First-principles data

Rb4KH5 (R-3m), V_Rb× center (site 2 of 2), 40-atom cell
functional: PBEsol
remark: doubtful
net spin magnetisation per cell: 0.404 μB
largest atomic spin magnetic moment: 0.074 μB

Np2Se5 (P42/nmc), Sb_Se center (4-fold site), 10% Sb
functional: HSE06
net spin magnetisation per cell: 13.21 μB
largest atomic spin magnetic moment: 3.549 μB

BaMgS2O8 (R-3), Nb_S center, 1 in 8
functional: r2SCAN+D3(BJ)
net spin magnetisation per cell: 1 μB
largest atomic spin magnetic moment: 0.229 μB

Fr2Na3Br5 (C2/m), V_Na× center (6-fold site), 30-atom cell
functional: LDA
net spin magnetisation per cell: 0.921 μB
largest atomic spin magnetic moment: 0.116 μB

β-tellurium(VI) oxide, Mn_Te center, 25% Mn
functional: r²SCAN
net spin magnetisation per cell: 1 μB
largest atomic spin magnetic moment: 2.057 μB

BaSr2Hf3O9 (P4/mmm), V_Hf× center (site 2 of 2), 30-atom cell
functional: OFR2
net spin magnetisation per cell: 4.001 μB
largest atomic spin magnetic moment: 0.463 μB

CsIO3 (Pmn21), Ti substituting for I, 1 in 6
functional: r²SCAN
net spin magnetisation per cell: 1 μB
largest atomic spin magnetic moment: 0.513 μB

Hf3SiO8 (P-43m), Sb_Si center, 1 in 4
functional: r²SCAN
net spin magnetisation per cell: 1 μB
largest atomic spin magnetic moment: 0.204 μB